DFT results

HSE06 gives InK₄BrCl₄ (space group Cm) (ε_biax = +1.2% in the (001) plane) a calculated minimum direct band gap of 4.080 eV.

r²SCAN predicts that Ag2CuSiS2Se2 (space group C2) has a V/N of 22 Å3/atom.